First-principles data

- gaseous MoCl3⁻, anion of: molybdenum trichloride: ωB97M-V//ωB97X-D3(BJ) lowest-energy spin multiplicity 5
- gaseous Ru(PhEt)(chd), PhEt: ethylbenzene, chd: 1,3-cyclohexadiene: ωB97M-V//PBE0-D3(BJ) spin multiplicity 2S+1 of the electronic ground state 1
- gaseous TiH2: ωB97M-V//PBE0-D3(BJ) spin multiplicity 2S+1 of the electronic ground state 3
- gaseous W(CO)5(PMe3): ωB97M-V//PBE0-D3(BJ) spin multiplicity 2S+1 of the electronic ground state 1
- gaseous IrHF⁺, cation of: fluorohydridoiridium: ωB97M-V//ωB97X-D3(BJ) lowest-energy spin multiplicity 3
- gaseous TaF, name: tantalum monofluoride: ωB97M-V//ωB97X-D3(BJ) lowest-energy spin multiplicity 3
- gaseous MoCl4: ωB97M-V//PBE0-D3(BJ) spin multiplicity 2S+1 of the electronic ground state 3
- gaseous MnF2⁺, cation of: manganese difluoride: ωB97M-V//ωB97X-D3(BJ) lowest-energy spin multiplicity 5